Simulation summary

* a-SiO<sub>2</sub> slab with 4.1 surface OH per nm², reaction O-H* + RuO4 → O-RuO3(OH)* at a full inhibitor layer of benzotriazole (bound by benzotriazole + OH* → C6H4N3* + H2O; 2.1 per nm²), less one molecule per cell,, 1.45 nm² of surface per supercell: HSE06-D3(BJ)//r2SCAN+rVV10 (remark: not checked against measurements; one patch of a glass that a learned potential made; the reference layer relaxed to a lower form; the slab has a lower form) E<sub>TS</sub> − E(separated reactants) 1.04 eV, activation barrier from the adsorbed state 1.58 eV, shift of the transition-state energy by the inhibitor, inhibited less uninhibited surface, each at its best site 0.24 eV, reaction energy before product desorption, relative to the separated reactants 0.80 eV
* non-crystalline SiOCN with 11 atom % H (represented by Si<sub>40</sub>O<sub>40</sub>N<sub>18</sub>C<sub>10</sub>H<sub>14</sub>), reaction Si-N + HCl → Si-Cl + H-N of one molecule with one Si-N bond, one representative 1.72 Å bond, attacked Si coordinated by 2 O and 2 N, leaving N by 3 Si at 122° and 127° to that bond: rev-vdW-DF2 on r2SCAN+rVV10 geometries (remark: barely checked against measurements; the glass is a bond-switching model; probably about 0.2 eV too low, to judge by coupled cluster on molecules; the attacked bond doesn't fully break) reaction barrier measured from the free molecule and the empty glass 1.44 eV, E<sub>act</sub> with respect to the molecule's most favorable state next to the bond 0.83 eV